Simulation summary

HgCd2STe2 (C2, #5); r2SCAN0; mean atomic volume: 28.1 Å³/atom
Hg3ZnSTe3 (R3m, #160), -1.2% biaxial strain in the (11-20) plane; DFT (r2SCAN); cell length c: 10.75 Å; ρ: 7.320 g cm⁻³; mean nearest-neighbour distance: 2.567 Å; shortest center-to-vertex distance in the S coordination polyhedron: 2.318 Å; longest S–X distance (X = first-shell neighbor): 2.928 Å; out-of-plane strain normal to (11-20): 1.025 %
W2Al3 (P4/m); LAK; density of states within about 0.2 eV of the Fermi energy: 0.548 states/eV per atom
FrLuTe2 (P63/mmc, #194); DFT-PBEsol; calculated smallest direct gap: 1.488 eV
TiAs2O6H2 (P-3, #147); r2SCAN+D3(BJ); lowest ω_opt(Γ) (< 0 if imaginary): 100.8 cm⁻¹; average ε_∞: 3.965; static refractive index n(0) averaged over directions: 1.991; linear birefringence (e-ray index minus o-ray index): -0.169
Be8SeO7 (P3m1, #156); DFT-PBEsol; B_0: 179 GPa
RbFeF6 (R-3m, #166); r2SCAN+rVV10 (remark: doubtful); electron effective mass: 5.60 m_0
Lu5YO9 (P31m, #157); DFT (r2SCAN); lowest ω_opt(Γ) (< 0 if imaginary): 78.67 cm⁻¹; average lattice thermal conductivity at 300 K: 3.333 W/m-K; κ_ph(300 K) perpendicular to the c axis: 3.586 W/m-K; phonon thermal conductivity along the c-axis at 300 K: 2.826 W/m-K; average lattice thermal conductivity of the isotopically pure crystal at 300 K: 3.335 W/m-K
Tl2FBr (R-3m, #166), on the lattice of Cs2FBr; hybrid DFT (HSE06); calculated band gap: 3.37 eV
WPtNi (I4mm, #107); hybrid DFT (HSE06); formation energy per atom: -0.09 eV atom⁻¹
PdZn2 (Fm-3m, #225); MACE-MPA-0 (machine-learned potential); lowest ω_opt(Γ) (< 0 if imaginary): 136.8 cm⁻¹
ScZnRhO4 (Imma); evGW0@r2SCAN; calculated smallest direct gap: 2.480 eV
HfSiP2 (Pm, #6); DFT-PBEsol; average Hf-site bond length (9 nearest neighbors): 2.721 Å
LaAu2Al (R-3m, #166); hybrid DFT (HSE06); calculated band gap: 0.00 eV
CaBeZn2S4 (P3m1, #156); hybrid DFT (HSE06); ρ: 3.065 g cm⁻³; mean nearest-neighbour distance: 2.299 Å; unit-cell edge length a: 3.843 Å; cell length c: 13.05 Å; average Ca-site bond length (4 nearest neighbors): 2.624 Å
ZrTi3N2 (Amm2); RPA@r2SCAN; formation energy per atom: -1.27 eV atom⁻¹
AlB2N3 (P-4m2, #115), +1% biaxial strain in the (001) plane; hybrid DFT (HSE06); calculated smallest direct gap: 4.583 eV; energy difference ΔE with respect to the unstrained lattice: 2.807 meV atom⁻¹; average of the two in-plane principal stresses (tension taken as positive): 6.447 GPa
PdAu4Sn (C2/m, #12), +2.25% biaxial strain in the (010) plane; optB86b-vdW; density of states within about 0.2 eV of the Fermi energy: 0.355 states/eV per atom
HfMnIrRh (F-43m); PET-OMat-S (machine-learned potential); B_0: 179 GPa
Na3LiBr4 (Pm-3m, #221); DFT (LDA) (remark: doubtful: the cell and its end members may not have kept one structure); energy relative to the composition-weighted average of NaBr and LiBr in their Fm-3m forms: 21.56 meV atom⁻¹
CoCu5 (C2/m); r2SCAN+rVV10; mean atomic volume: 11.4 Å³/atom
WNbMoAl (P4mm); hybrid DFT (HSE06) (remark: doubtful); ⟨v_F⟩: 3.765 10⁵ m/s
ZrHf2NbN4 (P4/mmm); DFT (r2SCAN); mean atomic volume: 11.5 Å³/atom
MgCd2STe2 (P3m1, #156); hybrid DFT (HSE06); formation energy per atom: -0.82 eV atom⁻¹